[r2SCAN with half a core hole] amorphous In-Ga-O with In:Ga = 3:1, O atom (of a hydroxyl; neighbours Ga at 2.11 Å (which has 6 O), In at 2.27 Å (6 O), In at 2.57 Å (6 O); H at 0.974 Å; 0.97 Å from the defect) at interstitial H (charge +1; as a hydroxyl; nearest metals Ga at 2.4 Å, In at 2.6 Å, In at 2.7 Å, In at 2.8 Å and In at 3.1 Å), 1 eV broadening, energy scale calibrated to ZnO's measured peak (remark: not checked against measurements; a learned potential made the glass): X-ray absorption cross-section σ at O K-edge peak 1 of 3 = 1.34 Mb, O K-edge XAS peak cross-section (peak 2 of 3) = 1.04 Mb, O K-edge XANES peak cross-section (peak 3 of 3) = 0.63 Mb
[r2SCAN+rVV10//rev-vdW-DF2] the reaction Ir(EtCp)(chd)* + O* → Ir(cyclo[C(CHCH3)CHCHCHCH])(chd)* + OH* on Ir(111) precovered with 7.4 O per nm², 1.61 nm² cell, chd: 1,3-cyclohexadiene (remark: the same calculation in rev-vdW-DF2 missed its lab check on clean surfaces' barriers; it binds differently on the clean surface; the clean surface's cell may differ in width): ΔEa,app (covered − clean), with gas-phase reference states = 0.51 eV